Calculated properties

pristine (110) facet of rutile-type TiO2, O atom (in ClMoO2; bonded to Mo) of reacted MoO2Cl2 (split into ClMoO2 (on O and Ti) and Cl (on Ti)), adsorbed at an areal density of 0.87/nm² / r2SCAN+rVV10 (remark: other products may be lower) / bond length O-Mo: 1.67 Å / height above the adsorbate-free surface's top heavy atom: 2.4 Å
InP (F-43m) with 6.25% of the In atoms replaced by Tl (1.2×10²¹ cm⁻³), ordered neutral dopants, r2SCAN+rVV10 lattice parameters of the pristine host, spin-orbit coupling neglected / LAK on r2SCAN geometries (remark: not checked against measurements) / shift of the valence band edge on doping (aligned at the host's cores): 0.033 eV / spectral weight kept by the valence band edge: 99 % / share of the valence band edge on Tl: 2.0 % / shift of the conduction band edge on doping (aligned at the host's cores): -0.112 eV / spectral weight kept by the conduction band edge: 96 % / share of the conduction band edge on Tl: 7.4 %
aqueous-phase H2PO4⁻ attack cleaving the Ti–N linkage of the Ti(OH)3-NHTi(OH)3 cluster representing an oxidized titanium nitride surface, microsolvated by 3 additional H2O, etchant at 1 M, associative route (new group binds the metal first), not the lowest identified / LC-ωPBE-D3(BJ)/SMD//B3LYP-D4 (remark: this method missed its lab check; the metal has fewer neighbors than in many solids, so may react far more easily than its film; the metal may hold too few waters; ωB97M-V's barriers on metals are below measured ones; forms with a further bridge, which can be much lower, were left out) / Gibbs energy barrier at 25 °C (largest rise from the reactants or any minimum reached first): 51.0 kJ/mol
reaction Al(C2H5)2Cl* → Al(C2H5)Cl* + C2H5* on Al-terminated D0₂₃-ZrAl3(110) / optB88-vdW//rev-vdW-DF2 (remark: this method puts whole depositions too far uphill) / reaction energy (each species adsorbed separately): -0.07 eV
complex of hydrogen with silicon-site boron close to where SiO2 meets (001)-oriented Si, 0.6 Å from interface 1 on the Si side / DFT-HSE06 (remark: one site in one model; shallow levels aren't counted) / stable charge across the gap of Si: 0.00 e
Mn at the coincidence interface between Ir(111) and bcc Ta(110), on the most compressed Ir site, 1 solute/0.77 nm², 6:5 surface cells, twisted by 19.5°, Ta strained by 0.8% and -1.3% in plane / DFT-r2SCAN (remark: not checked against measurements; an idealized interface, with no sites tried inside the Ta) / segregation energy from a substitutional site in bulk Ir (negative if bound): -0.06 eV
Si–Ge scission in SiGe by F⁻(aq) with NH4⁺(aq) (cluster model: SiH2(OH)-GeH3), associative route in 1 M pre-associated etchant with 3 extra explicit solvent waters / B3LYP-D4/C-PCM (remark: this method missed its lab check; ωB97M-V's barriers for Ge and SiGe are far above those from measured etch rates) / Gibbs energy rise at 25 °C (between the two points that set ωB97M-V's barrier): 49.0 kJ/mol
bare β-Ga2O3(010), surface O atom (bonded to 2 Ga, and to Ge of the adsorbate; level with the adsorbate-free surface's top heavy atom) beside reacted GeH4 (split into GeH3 (on O) and H (on Ga)), coverage 0.73 per nm² / PBEsol ΔSCF on r2SCAN+rVV10 geometries (remark: its lab check passed, but had no case like this; the surface is metastable, as it has a lower form; other products may be lower) / core-level O 1s binding energy (from the vacuum level of the adsorbate-free surface, calibrated to one measured line): 537.13 eV / core-level O 1s binding-energy shift (relative to the substrate's own line): 0.71 eV